Computed values

1. H-decorated Σ5 (310)[001] symmetric tilt GB in face-centred cubic Al, interstitial site, solute coverage 3.96 atoms/nm²: LAK + Landauer transport (remark: the same calculation in r2SCAN missed its lab check on pure metals' clean boundaries; the solute changed the boundary's structure; may not be converged) change in specific resistance relative to the clean grain boundary 0.079 fΩ m², specific resistance 0.429 fΩ m², average reflection probability R 37.7 %, area-normalized Landauer conductance 0.8788 ×10¹⁵ S/m²
2. Zn at the Σ3 (111)[1-10] symmetric tilt grain boundary (coherent twin) in fcc Ir, substituting for Ir, 3.12 solute atoms per nm²: r2SCAN + Landauer transport (remark: this method missed its lab check on pure metals' clean boundaries; may not be converged) change in specific resistance relative to the clean grain boundary 0.257 fΩ m², specific resistance 0.354 fΩ m², average reflection probability R 40.1 %, area-normalized Landauer conductance 1.131 ×10¹⁵ S/m²
3. tantalum replacing aluminum at a Σ9 (221)/[1-10] symmetrical tilt grain boundary in NiAl with the CsCl structure, solute coverage 1.35 atoms/nm²: LAK + Landauer transport (remark: the same calculation in r2SCAN missed its lab check on pure metals' clean boundaries; a lower structure may exist; may not be converged) change in specific resistance relative to the clean grain boundary 0.040 fΩ m², specific resistance 1.22 fΩ m², average reflection probability R 56.4 %, area-normalized Landauer conductance 0.4611 ×10¹⁵ S/m²
4. N at the Σ7 (321)[-111] symmetric tilt grain boundary in bcc W, interstitial, 2.66 solute atoms per nm²: LAK + Landauer transport (remark: the same calculation in r2SCAN missed its lab check on pure metals' clean boundaries; may not be converged) change in specific resistance relative to the clean grain boundary 0.25 fΩ m², specific resistance 1.63 fΩ m², average reflection probability R 54.1 %, area-normalized Landauer conductance 0.3322 ×10¹⁵ S/m²
5. Σ7 (111) twist GB in fcc Cu containing B, interstitial site, solute coverage 2.58 atoms/nm²: r2SCAN + Landauer transport (remark: this method missed its lab check on pure metals' clean boundaries; the solute changed the boundary's structure; may not be converged) change in specific resistance relative to the clean grain boundary 0.136 fΩ m², specific resistance 0.240 fΩ m², average reflection probability R 21.1 %, area-normalized Landauer conductance 0.8803 ×10¹⁵ S/m²